Within r2SCAN+rVV10, As2Se2S (C2/m) is found to have a 11 component of the elastic stiffness tensor in Voigt notation of 26.6 GPa, a 12 component of the elastic stiffness tensor in Voigt notation of 14.5 GPa, a 13 component of the elastic stiffness tensor in Voigt notation of 8.8 GPa, a 22 component of the elastic stiffness tensor in Voigt notation of 106 GPa, a 23 component of the elastic stiffness tensor in Voigt notation of 15.2 GPa and a 33 component of the elastic stiffness tensor in Voigt notation of 25.4 GPa.